DFT results

When an In atom (with a share of the trapped electrons; neighbours O at 2.15, 2.16, 2.27, 2.34 and 2.37 Å; nearest metal Ga at 2.60 Å; 2.34 Å from the defect) at an O vacancy holding one H (charge -1; as H on metal; the missing O was bonded to 1 In, 1 Ga and 2 Zn; nearest metals Ga at 1.9 Å, Zn at 2.1 Å, In at 2.3 Å, Ga at 2.4 Å and Zn at 2.5 Å) in a-InGaZnO$_{4}$ (cooling rate 270 K/ps) is calculated with LAK on r²SCAN geometries (remark: such values missed their lab check, which had only other elements; a learned potential made the glass; metals trap two of the electrons, and in HSE06 such forms are almost never as stable as charge +1), the C_Q (e²qQ/h) of ¹¹⁵In is 263 MHz and the quadrupole asymmetry parameter η is 0.75.